Calculated properties

r2SCAN+rVV10 run on slab model of the orthorhombic Pca21 HfO2 (001) surface (free-standing, 8 cation layers), P ∥ c, OH⁻(ads) on the P+ face and H⁺(ads) on the P− face, 1 of each per 26 Å² cell (remark: not checked against measurements) finished: average M–O_2c bond length on the negative polar face = 2.00 Å, Bader charge averaged over O atoms bound to 2 cations on the face with negative polarization charge = -1.25 e, average M–O_3c bond length on the negative polar face = 2.16 Å, Bader charge averaged over O atoms bound to 3 cations on the face with negative polarization charge = -1.35 e, average M–(μ_2-OH) bond length at the P− surface = 2.16 Å, mean q_Bader of OH bound to 2 cations (P− surface) = -0.67 e
r2SCAN+rVV10 run on slab model of the orthorhombic Pca21 Hf0.5Zr0.5O2 (001) surface (free-standing, 12 cation layers), bulk polarization along c, layer-by-layer Hf/Zr ordering, no adsorbates, face labels follow the as-cut polarization (remark: not checked against measurements; the film left that phase as it relaxed, and what it became depends on the search) finished: average metal–oxygen bond distance for O bonded to 2 cations at the positively poled surface = 2.02 Å, average net atomic charge (Bader) of oxygen with 2 cation neighbors at the polarization's positive face = -1.27 e, average metal–oxygen bond distance for O bonded to 3 cations at the positively poled surface = 2.09 Å, average net atomic charge (Bader) of oxygen with 3 cation neighbors at the polarization's positive face = -1.32 e
r2SCAN+rVV10 run on slab model of the orthorhombic Pca21 ZrO2 (001) surface (free-standing, 12 cation layers), c as the polar axis, unpassivated, surface polarity assigned as cleaved (remark: not checked against measurements; the film left that phase as it relaxed, and what it became depends on the search) finished: average metal–oxygen bond distance for O bonded to 2 cations at the positively poled surface = 1.98 Å, average net atomic charge (Bader) of oxygen with 2 cation neighbors at the polarization's positive face = -1.22 e, average metal–oxygen bond distance for O bonded to 4 cations at the positively poled surface = 2.23 Å, average net atomic charge (Bader) of oxygen with 4 cation neighbors at the polarization's positive face = -1.39 e
r2SCAN+rVV10 run on free-standing Al2O3(001) (θ parent phase, C2/m, thickness of 6 cation layers), indices based on a 11.8 × 2.9 × 5.6 Å unit cell, 2×1 supercell, coverage of 1 H2O per 34 Å² on each side (remark: not checked against measurements) finished: mean bond distance from surface O to its 2 nearest-neighbor cations = 1.80 Å, Bader partial charge averaged over surface oxygen atoms bridging 2 cations = -1.59 e, mean bond distance from surface O to its 3 nearest-neighbor cations = 1.83 Å, Bader partial charge averaged over surface oxygen atoms bridging 3 cations = -1.66 e, mean bond distance from surface O to its 4 nearest-neighbor cations = 1.93 Å, Bader partial charge averaged over surface oxygen atoms bridging 4 cations = -1.68 e